Simulation summary

## a single Mn adatom on monolayer 1T-HfSe2
r2SCAN+rVV10 results
remark: this method missed its lab check on barriers; may depend on the cell and k-mesh
Ea for hopping along the fast-diffusion direction: 0.543 eV

## H-free a-SiO_xC_y with 9 at.% C (cell composition Si42C10O64), reaction Si-C + HBr → Si-Br + H-C of one molecule with one Si-C bond, single typical site, bond length 1.89 Å, target Si coordination: 3 O and 1 C, leaving C coordination: 4 Si, angles to the bond at C: 107°, 114°, 117°
r2SCAN+rVV10 results
remark: this method missed its lab check on reaction energies; the glass is a bond-switching model; the molecule splits at another bond first
ΔrG at 25 °C and gas partial pressures of 1 bar each: 2.95 eV
ΔrG at 400 °C and gas partial pressures of 1 bar each: 3.58 eV
ΔrG at 900 °C and gas partial pressures of 1 bar each: 4.39 eV